When a bilayer of GaSe-type GaInS2 (S-In-Ga-S from the bottom) on ZrS2 in AbC CaaC stacking (sites lettered from the bottom, anions in capitals, strained to a common lattice) is calculated with optB86b-vdW (remark: not checked against measurements), the energy relative to AbC AbbA stacking is 72.98 meV per unit cell, the van der Waals gap (distance between facing atomic planes) is 3.525 angstrom and the Δφ (electrostatic potential in vacuum, above minus below) is 464.5 mV.
We ran ωB97M-V//r²SCAN+rVV10 on the reaction HfH2* + F* + H2(g) → HfH3* + HF(g) at the added Hf atom (originally bonded to 6 F) on HfF₄(100) with an extra HfF₄ formula unit (lateral cell area of 1.52 nm²) (remark: not checked against measurements) and found that its ligand uptake energy (negative = exothermic) is 1.97 eV.
We ran DFT-PBEsol on the polar Pca2₁ phase of Hf₀.₅Zr₀.₅O₂ with 12.5 cat.% Ce ((111) film, 0% biaxial strain, Hf₁₄Zr₁₄Ce₄O₆₄ SQS cell, homogeneous polarization switching with polar and spacer layers interchanged) (remark: not checked against measurements) and found that its polarization switching barrier is 35.8 meV per formula unit, its energy of the polarization-reversed state with respect to the starting state, for a fixed dopant arrangement is 4.7 meV per formula unit and its ½ΔP on switching, c-axis component is 48.0 μC/cm2.
When Tc on Ti's site in rutile TiO2 in P42/mnm (net spin 2 μB at charge -1 and 3 μB at charge -2) is calculated with hybrid DFT (HSE06) (remark: depends on the cell's size; the host also self-traps holes; such values missed their lab check), the photoluminescence linewidth at 0 K for recombination of a valence-band hole with the defect in charge state -2 is 0.49 eV.